Computed values

[r2SCAN with HSE06 band edges + a polaron self-interaction correction] ZrO2 [P42/nmc], interstitial Mg (remark: a lower state may be missing; such peaks were too low in GaN): emission peak energy for radiative hole capture in charge state +1 = 4.11 eV
[r2SCAN with HSE06 band edges] Al7BN8 [Cm], Mo on Al's site, an ordered alloy, on the 4b site with 4 N neighbours at a mean 1.90 Å (remark: such peaks were too low in GaN): free-to-bound emission peak (radiative electron capture, initial q = +2) = 2.08 eV
[r2SCAN+rVV10 with HSE06 band edges] h-BN [P63/mmc], Ir on B's site (remark: such peaks were too low in GaN): emission peak energy for radiative hole capture in charge state -1 = 3.16 eV
[r2SCAN with HSE06 band edges] ferroelectric orthorhombic HfO₂, point defect Ir_Hf (remark: such peaks were too low in GaN): free-to-bound emission peak (radiative electron capture, initial q = 0) = 2.56 eV
[r2SCAN with HSE06 band edges] B4C [Cm], interstitial Co (remark: a lower state may be missing; such peaks were too low in GaN): free-to-bound emission peak (radiative electron capture, initial q = +1) = 1.89 eV
[r2SCAN with HSE06 band edges] zinc-blende GeSi [F4̄3m, #216], point defect Ag_Si (remark: such peaks were too low in GaN): emission peak energy for radiative hole capture in charge state -1 = 0.56 eV
[r2SCAN with HSE06 band edges] wurtzite AlN, point defect Feᵢ (remark: a lower state may be missing; such peaks were too low in GaN): emission peak energy for radiative hole capture in charge state 0 = 2.52 eV
[r2SCAN with HSE06 band edges] HfZrO4 [P-1], interstitial Ti, an ordered alloy (remark: a lower state may be missing; an unsure finite-size correction; such peaks were too low in GaN): free-to-bound emission peak (radiative electron capture, initial q = +4) = 1.80 eV
[r2SCAN+rVV10 with HSE06 band edges] GeAsSe [Pnna], Br on Se's site (remark: such peaks were too low in GaN; this method missed its lab check on levels): emission peak energy for radiative hole capture in charge state -1 = 1.25 eV
[r2SCAN with HSE06 band edges] alpha-Ga₂O₃, point defect Mn_Ga (remark: such peaks were too low in GaN; this method missed its lab check on levels): emission peak energy for radiative hole capture in charge state 0 = 1.89 eV
[r2SCAN with HSE06 band edges] indium aluminum nitride InAl₇N₈ [Cm, #8], point defect Cᵢ, ordered alloy (remark: a lower state may be missing; such peaks were too low in GaN): free-to-bound emission peak (radiative electron capture, initial q = +2) = 1.17 eV
[r2SCAN with HSE06 band edges] B-Ta2O5 [C2/c], Ag on Ta's site (remark: such peaks were too low in GaN): free-to-bound emission peak (radiative electron capture, initial q = -2) = 1.58 eV
[r2SCAN with HSE06 band edges] MgAl₂O₄ spinel, point defect Crᵢ (remark: a lower state may be missing; an unsure finite-size correction; such peaks were too low in GaN): emission peak energy for radiative hole capture in charge state +2 = 1.97 eV
[r2SCAN with HSE06 band edges] HfSiO4 [I41/amd], interstitial Al (remark: a lower state may be missing; the guest may have taken a host atom's site; the carriers may be the host's own; a charge may not be stable; such peaks were too low in GaN): emission peak energy for radiative hole capture in charge state -3 = 4.62 eV
[r2SCAN with HSE06 band edges + a polaron self-interaction correction] cubic Y₂O₃ [Ia3̄, #206], point defect Sr_Y, at the 8a Wyckoff position with 6 O nearest neighbours, average distance 2.28 Å (remark: such peaks were too low in GaN; this method missed its lab check on levels): free-to-bound emission peak (radiative electron capture, initial q = 0) = 3.60 eV
[r2SCAN with HSE06 band edges] sinoite (Si₂ON₂), point defect P_O (remark: such peaks were too low in GaN; this method missed its lab check on levels): free-to-bound emission peak (radiative electron capture, initial q = 0) = 2.58 eV
[r2SCAN with HSE06 band edges] magnesium oxide MgO [Fm3̄m, #225], point defect B_O (remark: an unsure finite-size correction; such peaks were too low in GaN): free-to-bound emission peak (radiative electron capture, initial q = +4) = 3.45 eV
[r2SCAN with HSE06 band edges] YAG (Y₃Al₅O₁₂) [Ia3̄d, #230], point defect Zr_Y (remark: such peaks were too low in GaN; this method missed its lab check on levels): emission peak energy for radiative hole capture in charge state 0 = 4.02 eV
[r2SCAN with HSE06 band edges] quartz-type GeO₂, point defect As_O (remark: such peaks were too low in GaN; this method missed its lab check on levels): emission peak energy for radiative hole capture in charge state -1 = 3.21 eV
[r2SCAN with HSE06 band edges] α-quartz SiO₂ [P3₂21, #154], point defect Ce_Si (remark: such peaks were too low in GaN; not checked against measurements): emission peak energy for radiative hole capture in charge state -1 = 4.07 eV
[r2SCAN+rVV10 with HSE06 band edges] 2H-WSe₂ [P6₃/mmc, #194], point defect Ni_W (remark: such peaks were too low in GaN; this method missed its lab check on levels): free-to-bound emission peak (radiative electron capture, initial q = 0) = 0.75 eV
[r2SCAN with HSE06 band edges] α-Si₃N₄, point defect Er_Si, 6c Wyckoff site, 4 N neighbors, mean distance 1.74 Å (remark: a charge may not be stable; such peaks were too low in GaN; this method missed its lab check on levels): free-to-bound emission peak (radiative electron capture, initial q = 0) = 2.79 eV
[r2SCAN+rVV10 with HSE06 band edges] AlSb [F-43m], interstitial Mg (remark: a lower state may be missing; the guest may have taken a host atom's site; such peaks were too low in GaN): emission peak energy for radiative hole capture in charge state 0 = 0.44 eV
[r2SCAN with HSE06 band edges] cubic Sc2O3 [Ia-3], P on O's site (remark: such peaks were too low in GaN; this method missed its lab check on levels): emission peak energy for radiative hole capture in charge state -1 = 2.38 eV
[r2SCAN with HSE06 band edges + a polaron self-interaction correction] ZnInGaO4 [R3m], B on Ga's site (remark: such peaks were too low in GaN): free-to-bound emission peak (radiative electron capture, initial q = +1) = 0.90 eV
[r2SCAN with HSE06 band edges] scandium aluminum nitride ScAl₇N₈ [Cm, #8], point defect Sn_Al, ordered-alloy cell, site 2a, N coordination number 4, mean interatomic distance to these N atoms 1.91 Å (remark: a charge may not be stable; such peaks were too low in GaN; this method missed its lab check on levels): emission peak energy for radiative hole capture in charge state 0 = 3.07 eV
[r2SCAN+rVV10 with HSE06 band edges] zinc-blende InP [F-43m], Re on In's site (remark: such peaks were too low in GaN): free-to-bound emission peak (radiative electron capture, initial q = +1) = 0.74 eV
[r2SCAN with HSE06 band edges] ceria (CeO2), Ge incorporated on the Ce sublattice (remark: such peaks were too low in GaN): free-to-bound emission peak (radiative electron capture, initial q = +3) = 1.98 eV
[r2SCAN with HSE06 band edges] rutile TiO2 [P42/mnm], Mo on Ti's site (remark: such peaks were too low in GaN): emission peak energy for radiative hole capture in charge state +1 = 1.29 eV
[r2SCAN with HSE06 band edges] α-Al₂O₃ [R3̄c, #167], point defect W_Al (remark: such peaks were too low in GaN): emission peak energy for radiative hole capture in charge state 0 = 3.22 eV
[r2SCAN with HSE06 band edges] rhombohedral LaAlO3 [R-3c], Sb on La's site (remark: such peaks were too low in GaN): free-to-bound emission peak (radiative electron capture, initial q = +2) = 1.98 eV
[r2SCAN+rVV10 with HSE06 band edges] 3R-MoS₂ [R3m, #160], point defect Siᵢ (remark: a lower state may be missing; such peaks were too low in GaN): emission peak energy for radiative hole capture in charge state 0 = 0.58 eV